Computed values

gaseous AlMe2(iPr), name: isopropyldimethylaluminium
functional: ωB97M-V//ωB97X-D3(BJ)
remark: the ion is at best metastable
Al 3p character of the added electron's orbital in the geometry-optimised anion: 53 %
Al 3s character of the added electron's orbital in the geometry-optimised anion: 14 %
H 1s character of the added electron's orbital in the geometry-optimised anion: 8 %
C 2p character of the added electron's orbital in the geometry-optimised anion: 5 %
fraction of the relaxed anion's excess-electron orbital outside the occupied free-atom shells: 16 %
√⟨r²⟩ of the excess-electron orbital at the anion's equilibrium structure: 2.5 Å

gaseous AlMe(vinyl), name: methyl(vinyl)aluminium
functional: ωB97M-V//ωB97X-D3(BJ)
Al 3p character of the added electron's orbital in the geometry-optimised anion: 38 %
Al 3s character of the added electron's orbital in the geometry-optimised anion: 35 %
C 2p character of the added electron's orbital in the geometry-optimised anion: 10 %
H 1s character of the added electron's orbital in the geometry-optimised anion: 5 %
C 2s character of the added electron's orbital in the geometry-optimised anion: 4 %
fraction of the relaxed anion's excess-electron orbital outside the occupied free-atom shells: 8 %

gaseous AlEtCl2, name: dichloro(ethyl)aluminium
functional: ωB97M-V//ωB97X-D3(BJ)
Al 3p character of the added electron's orbital in the geometry-optimised anion: 42 %
Al 3s character of the added electron's orbital in the geometry-optimised anion: 27 %
Cl 3p character of the added electron's orbital in the geometry-optimised anion: 12 %
C 2p character of the added electron's orbital in the geometry-optimised anion: 7 %
fraction of the relaxed anion's excess-electron orbital outside the occupied free-atom shells: 9 %
√⟨r²⟩ of the excess-electron orbital at the anion's equilibrium structure: 2.1 Å

gaseous AlCl2(NSi2H6), name: dichloro(disilylamido)aluminium
functional: ωB97M-V//ωB97X-D3(BJ)
Al 3p character of the added electron's orbital in the geometry-optimised anion: 34 %
Al 3s character of the added electron's orbital in the geometry-optimised anion: 33 %
Cl 3p character of the added electron's orbital in the geometry-optimised anion: 15 %
N 2p character of the added electron's orbital in the geometry-optimised anion: 4 %
fraction of the relaxed anion's excess-electron orbital outside the occupied free-atom shells: 7 %
√⟨r²⟩ of the excess-electron orbital at the anion's equilibrium structure: 2.0 Å

gaseous AlMe2(NHtBu), name: (tert-butylamido)dimethylaluminium
functional: ωB97M-V//ωB97X-D3(BJ)
remark: the ion is at best metastable
Al 3p character of the added electron's orbital in the geometry-optimised anion: 40 %
Al 3s character of the added electron's orbital in the geometry-optimised anion: 15 %
H 1s character of the added electron's orbital in the geometry-optimised anion: 7 %
N 2p character of the added electron's orbital in the geometry-optimised anion: 5 %
C 2s character of the added electron's orbital in the geometry-optimised anion: 5 %
C 2p character of the added electron's orbital in the geometry-optimised anion: 4 %

gaseous AlMeBr2, name: dibromo(methyl)aluminium
functional: ωB97M-V//ωB97X-D3(BJ)
Al 3p character of the added electron's orbital in the geometry-optimised anion: 36 %
Al 3s character of the added electron's orbital in the geometry-optimised anion: 29 %
Br 4p character of the added electron's orbital in the geometry-optimised anion: 16 %
C 2p character of the added electron's orbital in the geometry-optimised anion: 5 %
fraction of the relaxed anion's excess-electron orbital outside the occupied free-atom shells: 10 %
√⟨r²⟩ of the excess-electron orbital at the anion's equilibrium structure: 2.2 Å

gaseous AlMe2(NEtMe), name: (ethylmethylamido)dimethylaluminium
functional: ωB97M-V//ωB97X-D3(BJ)
remark: the ion is at best metastable
Al 3p character of the added electron's orbital in the geometry-optimised anion: 44 %
Al 3s character of the added electron's orbital in the geometry-optimised anion: 14 %
H 1s character of the added electron's orbital in the geometry-optimised anion: 8 %
N 2p character of the added electron's orbital in the geometry-optimised anion: 5 %
C 2s character of the added electron's orbital in the geometry-optimised anion: 4 %
fraction of the relaxed anion's excess-electron orbital outside the occupied free-atom shells: 21 %